Crystal  Case  Theory  Remark  Projectile kinetic energy E_k at time 0.4 fs [eV]  Projectile kinetic energy E_k at time 2.3 fs [eV]  Projectile kinetic energy E_k at time 4.1 fs [eV]  Projectile kinetic energy E_k at time 6.1 fs [eV]  Projectile kinetic energy E_k at time 8 fs [eV]  Projectile kinetic energy E_k at time 10.1 fs [eV]
bare W(100)  one impact of a neutral 25 eV He atom, incident along the normal, on a line that passes 1.87 Å from W at the top and 0.60 Å from W 1.5 Å below the top, slab at 0 K, depths below the host's highest atom, negative above it  r2SCAN molecular dynamics  one trajectory, not a mean  24.91  24.73  24.30  23.40  21.76  17.96